Calculated properties

Crystal  Case  Theory  Remark  Result
InGaZnO4 (amorphous)  Zn atom (neighbours O at 1.89, 2.00, 2.01 and 2.14 Å; nearest metal Zn at 3.10 Å), pristine structure from quench run 6  r²SCAN ΔSCF  not checked against measurements; a learned potential made the glass  Zn 2p XPS binding energy shift vs. the mean over Zn atoms in the defect-free film -0.29 eV
amorphous oxide with a metal composition of In:Ga:Zn = 5:1:6  Zn atom (neighbours O at 1.95, 2.03, 2.03 and 2.06 Å; nearest metal In at 2.97 Å; 3.75 Å from the defect) at an O vacancy (charge +2; the missing O was bonded to 4 In; nearest metals In at 1.8 Å, In at 2.2 Å, In at 2.2 Å, In at 2.8 Å and In at 3.6 Å)  r²SCAN ΔSCF  not checked against measurements; a learned potential made the glass; includes a lasting rearrangement of the glass; without the cell's charged background, about 0.2 eV higher per unit of positive charge  Zn 2p XPS binding energy shift vs. the mean over Zn atoms in the defect-free film 0.57 eV
amorphous In-Zn-O with In:Zn = 5:1  Zn atom (neighbours O at 1.87, 1.95, 2.01 and 2.08 Å; nearest metal In at 2.97 Å), pristine structure from quench run 2  HSE06 ΔSCF on r²SCAN geometries  not checked against measurements; a learned potential made the glass  Zn 2p XPS binding energy shift vs. the mean over Zn atoms in the defect-free film -0.32 eV
amorphous oxide with a metal composition of In:Ga:Zn = 1:3:2  Zn atom (neighbours O at 1.90, 1.92, 1.93 and 2.14 Å; nearest metal Zn at 2.84 Å; 2.73 Å from the defect) at interstitial H (charge +1; as a hydroxyl; nearest metals Ga at 2.5 Å, Zn at 2.7 Å, In at 2.8 Å, Ga at 3.4 Å and Ga at 3.4 Å)  LAK ΔSCF on r²SCAN geometries  not checked against measurements; a learned potential made the glass; without the cell's charged background, about 0.2 eV higher per unit of positive charge  Zn 2p XPS binding energy shift vs. the mean over Zn atoms in the defect-free film 0.19 eV
amorphous oxide with a metal composition of In:Ga:Zn = 4:2:3  Zn atom (neighbours O at 1.92, 1.97 and 2.04 Å; H at 1.74 Å; nearest metal Zn at 3.02 Å; 1.74 Å from the defect) at an O vacancy holding one H (charge -1; as H on metal; the missing O was bonded to 2 In and 2 Zn; nearest metals Zn at 1.8 Å, Zn at 1.9 Å, In at 2.1 Å, In at 2.5 Å and Zn at 3.6 Å)  HSE06 ΔSCF on r²SCAN geometries  not checked against measurements; a learned potential made the glass; it may ionize in a larger cell; metals trap two of the electrons, and in HSE06 such forms are almost never as stable as charge +1; without the cell's charged background, about 0.2 eV higher per unit of positive charge  Zn 2p XPS binding energy shift vs. the mean over Zn atoms in the defect-free film 0.20 eV
amorphous Ga-Zn oxide (Ga:Zn = 1:5)  Zn atom (neighbours O at 1.96, 1.97, 1.99 and 2.03 Å; nearest metal Zn at 2.63 Å; 2.59 Å from the defect) at interstitial H (charge +1; as a hydroxyl; nearest metals Zn at 2.4 Å, Zn at 2.6 Å, Zn at 2.6 Å, Zn at 2.6 Å and Zn at 2.7 Å)  HSE06 ΔSCF on r²SCAN geometries  not checked against measurements; a learned potential made the glass; without the cell's charged background, about 0.2 eV higher per unit of positive charge  Zn 2p XPS binding energy shift vs. the mean over Zn atoms in the defect-free film -0.05 eV
amorphous oxide with a metal composition of In:Ga:Zn = 2:1:1  Zn atom (neighbours O at 1.93, 2.00 and 2.02 Å; H at 1.70 Å; nearest metal Zn at 2.72 Å; 1.7 Å from the defect) at an O vacancy holding one H (charge -1; as H on metal; the missing O was bonded to 1 In, 1 Ga and 1 Zn; nearest metals Zn at 1.9 Å, In at 2.2 Å, Ga at 2.4 Å, Ga at 3.0 Å and Ga at 3.4 Å)  LAK ΔSCF on r²SCAN geometries  not checked against measurements; a learned potential made the glass; metals trap two of the electrons, and in HSE06 such forms are almost never as stable as charge +1; includes a lasting rearrangement of the glass; without the cell's charged background, about 0.2 eV higher per unit of positive charge  Zn 2p XPS binding energy shift vs. the mean over Zn atoms in the defect-free film 0.20 eV
amorphous In-Zn-O with In:Zn = 1:3  Zn atom (with a share of the trapped electrons; neighbours O at 1.95, 2.04 and 2.11 Å; nearest metal Zn at 2.48 Å; 1.89 Å from the defect) at an O vacancy holding one H (charge -1; as H on metal; the missing O was bonded to 1 In and 3 Zn; nearest metals Zn at 1.9 Å, Zn at 2.0 Å, Zn at 2.1 Å, In at 2.1 Å and Zn at 3.0 Å)  HSE06 ΔSCF on r²SCAN geometries  not checked against measurements; a learned potential made the glass; it may ionize in a larger cell; metals trap two of the electrons, and in HSE06 such forms are almost never as stable as charge +1; without the cell's charged background, about 0.2 eV higher per unit of positive charge  Zn 2p XPS binding energy shift vs. the mean over Zn atoms in the defect-free film -0.10 eV
a-SiO2/a-InGaZnO4 stack  Zn atom (bonded to 4 O at 1.90 to 2.05 Å; 2.4 Å from the defect's centre; 3.8 Å into the amorphous InGaZnO4 from the interface) at interstitial H (charge +1; 6.0 Å into the amorphous InGaZnO4 from the interface) in a stack  HSE06 ΔSCF  atoms' shifts narrowly missed their lab check; one small model of the interface  ΔBE(Zn 2p) vs. the interior mean of defect-free amorphous InGaZnO4 0.42 eV
c-silicon  Zn–Cu complex (Zn(Si)–Cu(i)), charge -1, atom: Zn with 4 Si at 2.27 to 2.44 Å and 1 Cu at 2.30 Å, part of the defect  HSE06 ΔSCF on r²SCAN geometries  such values missed their lab check, which had only other elements; one k-point can split like atoms by about 0.3 eV  Zn 2p core-level shift with respect to Zn_Si in the -2 charge state 0.72 eV
amorphous In-Ga-Zn oxide (In:Ga:Zn = 1:2:1)  Zn atom (neighbours O at 1.93, 1.95, 1.97 and 2.05 Å; nearest metal Ga at 2.99 Å), defect-free, quenched sample 3  HSE06 ΔSCF on r²SCAN geometries  not checked against measurements; a learned potential made the glass  Zn 2p XPS binding energy shift vs. the mean over Zn atoms in the defect-free film 0.01 eV
amorphous oxide with a metal composition of In:Ga:Zn = 1:1:4  Zn atom (with a share of the trapped electrons; neighbours O at 1.96, 2.00 and 2.08 Å; nearest metal Zn at 2.58 Å; 5.12 Å from the defect) at interstitial H (charge -1; as a hydroxyl; nearest metals Zn at 2.5 Å, In at 2.5 Å, Zn at 2.6 Å, Zn at 2.6 Å and In at 2.7 Å)  HSE06 ΔSCF on r²SCAN geometries  not checked against measurements; a learned potential made the glass; it may ionize in a larger cell; metals trap two of the electrons, and in HSE06 such forms are almost never as stable as charge +1; includes a lasting rearrangement of the glass; without the cell's charged background, about 0.2 eV higher per unit of positive charge  Zn 2p XPS binding energy shift vs. the mean over Zn atoms in the defect-free film -0.37 eV
amorphous oxide with a metal composition of In:Ga:Zn = 3:1:2  Zn atom (neighbours O at 1.97, 2.02, 2.12 and 2.17 Å; H at 1.71 Å; nearest metal Ga at 2.74 Å; 1.71 Å from the defect) at interstitial H (charge -1; as H on metal; nearest metals Zn at 1.7 Å, Ga at 1.8 Å, In at 2.6 Å, Ga at 3.2 Å and Zn at 3.2 Å)  HSE06 ΔSCF on r²SCAN geometries  not checked against measurements; a learned potential made the glass; usually not the lowest form at this charge; without the cell's charged background, about 0.2 eV higher per unit of positive charge  Zn 2p XPS binding energy shift vs. the mean over Zn atoms in the defect-free film -0.42 eV
amorphous HfO2 on amorphous InGaZn4O7  Zn atom (bonded to 4 O at 1.94 to 2.05 Å; 5.9 Å into the amorphous InGaZn4O7 from the interface) in a stack  PBEsol ΔSCF on HSE06 geometries  atoms' shifts narrowly missed their lab check; one small model of the interface  Zn 2p core-electron binding energy shift (ΔCEBE), with the a-InGaZn4O7 interior average set to zero 0.02 eV; initial-state Zn 2p core-level shift with respect to the average line position inside the a-InGaZn4O7 0.11 eV; total minus initial-state Zn 2p core-level shift (both relative to the mean line inside the amorphous InGaZn4O7) -0.09 eV
amorphous In-Zn-O with In:Zn = 1:2  Zn atom (neighbours O at 1.89, 1.93 and 1.97 Å; nearest metal Zn at 2.81 Å; 2.72 Å from the defect) at an O vacancy (charge +2; the missing O was bonded to 1 In and 3 Zn; nearest metals Zn at 2.0 Å, Zn at 2.2 Å, In at 2.4 Å, Zn at 2.7 Å and Zn at 3.3 Å)  HSE06 ΔSCF on r²SCAN geometries  not checked against measurements; a learned potential made the glass; includes a lasting rearrangement of the glass; without the cell's charged background, about 0.2 eV higher per unit of positive charge  Zn 2p XPS binding energy shift vs. the mean over Zn atoms in the defect-free film 0.77 eV
amorphous Ga-Zn-O with Ga:Zn = 2:1  Zn atom (neighbours O at 2.03, 2.06, 2.08, 2.11 and 2.26 Å; nearest metal Zn at 2.98 Å), pristine structure from quench run 2  r²SCAN ΔSCF  not checked against measurements; a learned potential made the glass  Zn 2p XPS binding energy shift vs. the mean over Zn atoms in the defect-free film -0.13 eV
amorphous oxide with a metal composition of In:Ga:Zn = 2:1:3  Zn atom (neighbours O at 1.87, 1.89 and 1.90 Å; nearest metal Zn at 3.00 Å; 2.59 Å from the defect) at an O vacancy (charge +2; the missing O was bonded to 2 In, 1 Ga and 1 Zn; nearest metals In at 2.4 Å, In at 2.5 Å, Zn at 2.6 Å, Ga at 2.8 Å and Zn at 2.9 Å)  HSE06 ΔSCF on r²SCAN geometries  not checked against measurements; a learned potential made the glass; without the cell's charged background, about 0.2 eV higher per unit of positive charge  Zn 2p XPS binding energy shift vs. the mean over Zn atoms in the defect-free film 1.24 eV
amorphous In-Ga-Zn oxide (In:Ga:Zn = 1:4:1)  Zn atom (neighbours O at 1.95, 2.02, 2.03, 2.10 and 2.33 Å; nearest metal Ga at 2.80 Å), defect-free, quenched sample 2  r²SCAN ΔSCF  not checked against measurements; a learned potential made the glass  Zn 2p XPS binding energy shift vs. the mean over Zn atoms in the defect-free film 0.09 eV
amorphous In-Zn-O with In:Zn = 1:5  Zn atom (neighbours O at 1.97, 1.97, 1.99 and 2.02 Å; nearest metal Zn at 2.89 Å; 3.48 Å from the defect) at an O vacancy (charge +2; the missing O was bonded to 4 Zn; nearest metals Zn at 1.9 Å, Zn at 2.0 Å, Zn at 2.1 Å, Zn at 2.5 Å and Zn at 2.9 Å)  LAK ΔSCF on r²SCAN geometries  not checked against measurements; a learned potential made the glass; without the cell's charged background, about 0.2 eV higher per unit of positive charge  Zn 2p XPS binding energy shift vs. the mean over Zn atoms in the defect-free film -0.08 eV
amorphous Ga-Zn-O with Ga:Zn = 1:2  Zn atom (neighbours O at 1.91, 1.91 and 2.02 Å; H at 1.71 Å; nearest metal Zn at 2.83 Å; 1.71 Å from the defect) at interstitial H (charge -1; as H on metal; nearest metals Zn at 1.7 Å, Zn at 1.7 Å, Zn at 2.8 Å, Ga at 2.8 Å and Zn at 3.1 Å)  HSE06 ΔSCF on r²SCAN geometries  not checked against measurements; a learned potential made the glass; usually not the lowest form at this charge; without the cell's charged background, about 0.2 eV higher per unit of positive charge  Zn 2p XPS binding energy shift vs. the mean over Zn atoms in the defect-free film -0.27 eV
amorphous oxide with a metal composition of In:Ga:Zn = 1:1:2  Zn atom (neighbours O at 1.94, 1.97 and 2.09 Å; H at 1.67 Å; nearest metal Zn at 2.63 Å; 1.67 Å from the defect) at an O vacancy holding one H (charge +1; as H on metal; the missing O was bonded to 1 In and 2 Zn; nearest metals Zn at 1.8 Å, Zn at 1.9 Å, In at 2.8 Å, Zn at 2.8 Å and Zn at 3.3 Å)  HSE06 ΔSCF on r²SCAN geometries  not checked against measurements; a learned potential made the glass; without the cell's charged background, about 0.2 eV higher per unit of positive charge  Zn 2p XPS binding energy shift vs. the mean over Zn atoms in the defect-free film 0.25 eV